additional germanium atom in the amorphous Al2O3 matrix, defect charge 0, energetically preferred site of each cell, arithmetic mean over cells by r2SCAN (remark: this method missed its lab check; a learned potential made the glass) → distance from Ge to its nearest atom 2.00 Å
hexagonal gallium nitride [P6_3mc, no. 186], germanium on the gallium sublattice at a threading mixed dislocation with b = 1/3⟨11-23⟩, Burgers vector b = 1/3⟨11-23⟩, ξ ∥ [0001], glide plane (1-100), most stable core structure found, defect spacing of 10.4 Å along the dislocation line by r2SCAN → distance from Ge to its nearest atom (in the bulk, charge +1) 1.88 Å, Löwdin charge of Ge (in the bulk, charge +1) 1.26 e
single Ge impurity atom in fluorosilicate glass (FSG) (SiOF) with 7% F, defect charge +2, energetically preferred site of each cell, arithmetic mean over cells by r2SCAN (remark: this method missed its lab check; the glass is a bond-switching model) → distance from Ge to its nearest atom 1.99 Å
cubic molybdenum [Im-3m, no. 229], Ge_Mo at the 1/2⟨111⟩ edge dislocation, b = 1/2⟨111⟩, line direction ⟨112⟩, slip plane (110), defect spacing of 7.7 Å along the line by PBEsol → distance from Ge to its nearest atom (at the core) 2.47 Å, Löwdin charge of Ge (at the core) -0.47 e, distance of its best site from the core's centre 0.7 Å, excess Voronoi volume of its best site in the clean core -3.3 %